First-principles data

Formula  Symmetry  System  Functional  Remark  Result
CH2C(O)CHCCH adsorbed on Al/Ir-terminated IrAl(110)  -  -  RPBE//rev-vdW-DF2  the same calculation in rev-vdW-DF2 missed its lab check  E_form (ref. CH₄(g), H₂O(g), H₂(g)) 7.06 eV
propane adsorbed on hydroxylated α-Al2O3(0001), with 15.3 bridging OH per nm²  -  molecular adsorption, coverage 0.73 nm⁻²  RPBE-D3//r2SCAN+rVV10  not checked against measurements  binding energy to the surface (negative if bound) -0.39 eV
OH-terminated amorphous SiO₂ (4.1 OH nm⁻²)  -  trichloro(cyclopentadienyl)hafnium adsorbed, slab cell with a surface area of 1.45 nm²  transition-state theory on rev-vdW-DF2//r2SCAN+rVV10  not checked against measurements; one patch of a glass that a learned potential made; the slab has a lower form  activation energy of non-dissociative desorption at 250 °C (Arrhenius) 0.73 eV; log10(k_des/s⁻¹) for molecular desorption at 150 °C 10.3; log10(k_des/s⁻¹) for molecular desorption at 250 °C 12.0
vitreous TiO₂  -  one H2 molecule, guest in the most stable position of one cell, its centre 2.29 Å from the nearest atom of the empty glass, nearest guest–host pair H–O at 2.23 Å  r2SCAN+rVV10  not checked against measurements; a learned potential made the glass  energy of solution from the gas phase (negative if energetically favourable) 0.17 eV; zero-point vibrational energy (ZPVE) correction to the solution energy 0.14 eV
clean AlAs(110)  -  band of the Al-As stretch of AsH bonded to Al and C (mixed with the motion of the slab's own bonds; one mode per cell) at the reacting site after the step AsH2C(CH3)3(g) → AsHC(CH3)3* + H* (at two bonded surface atoms (bare Al and bare As)), A_cell = 1.4 nm²  PBEsol  not checked against measurements; the product may have lower forms  IR band intensity per simulation cell (electric field along the surface normal) 4.6 km/mol
Cu  Fm-3m, no. 225  under uniaxial compression along [111], all other stress components relaxed  r²SCAN  past the first instability in r2SCAN  change in volume when compressed to 14% strain -1.5 %; change in volume when compressed to 16% strain -0.3 %; change in volume when compressed to 18% strain 1.0 %; change in volume when compressed to 20% strain 2.8 %
Ca adatom on free-standing 1L 1H-WS₂ with one V_W point defect  -  -  RPBE on r2SCAN+rVV10 geometries  the same calculation in r2SCAN+rVV10 missed its lab check  binding strength at the deepest site, measured from the isolated atom (positive if bound) 4.90 eV; ΔE_TS for atom permeation, referenced to the gas-phase atom -3.26 eV; energy at the most stable site relative to an adatom on the pristine sheet -4.64 eV; E_TS for penetration vs. adatom on the pristine sheet -3.01 eV
gas-phase reaction HMe-amd → CH3NCCH2 + CH3NH2  -  HMe-amd: N,N'-dimethylacetamidine  transition-state theory on CCSD(T)//PBE0-D3(BJ) with Lindemann falloff  the same calculation in ωB97M-V missed its lab check on main-group rates  log10 of the rate coefficient in s⁻¹ at 300 °C with N₂ as bath gas at 100 Pa -16.0
fourth transition state in the aqueous cleavage of the Si-N bond of Si(OSiH3)2(NH2)-NHSiH3 (a cluster model of silicon oxynitride) by F⁻  -  3 further explicit waters, etchant at 1 mol/L, associative path; at this point: H transfer  ωB97M-V/SMD//B3LYP-D4  -  Wiberg bond order between the central Si and the leaving N 0.52; central Si atomic charge (IAO) 1.79 e; IAO atomic charge on the departing N atom -1.03 e
dissociative ionization of gas-phase OsO₃F by electron impact to give OsO₃⁺ + F + 2e⁻  -  -  PBE0-D3(BJ)//ωB97X-D3(BJ)  not checked against measurements  thermochemical threshold at 0 K 13.91 eV
one Zn atom on free-standing graphene with a 555-777 divacancy  -  -  rev-vdW-DF2 on r2SCAN+rVV10 geometries  not checked against measurements  through-plane migration barrier across the sheet from the landing site 5.29 eV
gas-phase insertion pathway from In(CH₃)₃ + SiCl₂ to In(SiCl₂CH₃)(CH₃)₂  -  -  PW6B95-D3(BJ)//ωB97X-D3(BJ)  -  reaction enthalpy ΔH_r (298 K) -198.3 kJ/mol
Ta3B2  P4/mbm  r2SCAN structure  r2SCAN + spin-orbit coupling + Boltzmann transport with a constant mean free path  the same calculation in r2SCAN missed its lab check  295 K Hall concentration (unsigned, from the mean Hall coefficient) 2.57 ×10²² cm⁻³; μ_H/λ at 295 K (mean free path λ in nm) 1.56 cm2/V·s
cerium-doped ZrO₂ in the polar Pca2_1 phase, Ce on 6.25% of cation sites  -  (111)-oriented film at -2% epitaxial strain, biaxial, one Zr₃₀Ce₂O₆₄ special quasirandom structure, uniform switching through the Pbcm phase, oxygen ions passing through the cation planes  r2SCAN+rVV10  not checked against measurements  activation barrier for ferroelectric switching 114.9 meV per formula unit; relative energy of the reversed state (initial state = 0, dopants not redistributed) 5.0 meV per formula unit; switched charge density along c divided by two (P_s) 66.0 μC/cm2; OOP spontaneous polarization 39.4 μC/cm2
La₂Zn₃Ge₆  Cmcm, no. 63  r2SCAN cell and atomic positions, with b > a > c  HSE06  -  a-axis ρ₀λ figure of merit in the constant-mean-free-path approximation 37.5 ×10⁻¹⁶ Ω m²; product of bulk resistivity and electron mean free path for current along b, with constant mean free path 91.7 ×10⁻¹⁶ Ω m²; ρλ along the c axis at constant λ 37.7 ×10⁻¹⁶ Ω m²; ρ_0λ from the directionally averaged conductivity in the constant-mean-free-path approximation 46.8 ×10⁻¹⁶ Ω m²
the gas-phase ion-pair formation e⁻ + SiF2ClI → SiFClI⁺ + F⁻ + e⁻  -  -  B2GP-PLYP-D3(BJ)//ωB97X-D3(BJ)  not checked against measurements  thermochemical threshold at 0 K 10.95 eV
surface step AlH(CH₃)₂* + RhF₆* → AlH(CH₃)₂F* + RhF₅* on the Al/Rh-terminated (110) face of RhAl  -  -  r2SCAN+rVV10//rev-vdW-DF2  the same calculation in rev-vdW-DF2 missed its lab check; a bond is so stretched that an adsorbate may be little more than its pieces; only an estimate, as no saddle converged; the top lies below the separated reactants or products  E_TS − E_IS, with the reactants adsorbed separately as the initial state -0.10 eV
β-Si₃N₄  -  Al–C complex (Al_Si–C_Si), charge 0, spin 1/2, about C1 symmetry, nucleus: N with 2 Si at 1.71 Å and 1 Al at 1.84 Å, 2.71 Å from the atom with the most spin  DD-PBE0 on HSE06 geometries  -  isotropic part of the nitrogen-14 hyperfine tensor 11.8 MHz; nitrogen-14 anisotropic hyperfine parameter (A∥ − a)/2 6.80 MHz; C_Q(¹⁴N) 0.98 MHz; Voronoi atomic spin population ρ 0.121 electrons
amorphous In-Ga oxide (In:Ga = 1:2)  -  Ga atom (neighbours O at 1.86, 1.86 and 1.88 Å; nearest metal Ga at 2.76 Å; 1.92 Å from the defect) with the most spin in its sphere at an O vacancy (charge +1; the missing O was bonded to 4 Ga; nearest metals Ga at 1.9 Å, Ga at 2.3 Å, Ga at 2.3 Å, Ga at 2.4 Å and Ga at 3.2 Å)  LAK on r2SCAN geometries  a learned potential made the glass; this form is never the stable one in HSE06  s-projected atomic spin population (PAW sphere) 0.109 electrons; p component of the local spin magnetization in the PAW sphere 0.121 electrons; on-site d spin population (PAW sphere) 0.008 electrons
complex formation in water (C₃H₄O₄ + [SiO₂(OH)₂]²⁻ → [Si(C₃H₂O₄)(OH)₄]²⁻)  -  ligand, in any protonation state: malonate  LC-ωPBE-D3(BJ)/SMD//B3LYP-D4 with no outer waters  not checked against measurements, and ωB97M-V/SMD's mean absolute error on binding constants is 8.1 log units  log10(K_eq) at T = 25 °C 20.4
gas-phase ion-pair formation e⁻ + MeCN → CH2CN⁺ + H⁻ + e⁻  -  parent molecule: acetonitrile  CCSD(T)//ωB97X-D3(BJ)  not checked against measurements  thermochemical threshold at 0 K 13.62 eV
P42/nmc ZrO₂ with 6.25 cation% Si layered plane by plane into adjacent cation planes normal to the polar phase's b-axis  -  no external stress, supercell composition Zr₃₀Si₂O₆₄  r2SCAN+rVV10  -  average volume per cation 33.12 Å^3
gas-phase reaction BH2F → BHF + H  -  -  ωB97M(2)//PBE0-D3(BJ)  not checked against measurements  bond dissociation enthalpy at 298 K 438.6 kJ/mol
amorphous 4:2:3 indium-gallium-zinc oxide  -  O atom (bonded to 2 In, 1 Ga and 1 Zn at 1.92 to 2.29 Å), quenched structure 5, no defects  LAK on r2SCAN geometries  such values missed their lab check; a learned potential made the glass  ¹⁷O C_Q 3.52 MHz